{"formula": "LuMnF7", "sg": "P21/m", "xc": "r²SCAN+U", "electron density-of-states effective mass [m₀]": 8.2, "effective density of states for electrons at T = 300 K [per cm³]": 5.9e+20, "spacing of the two lowest conduction bands in the spin channel of the CBM [eV]": 0.00, "m_h* [m₀]": 14, "m_dh* [m₀]": 9.4, "VB effective density of states at 300 K [per cm³]": 7.2e+20}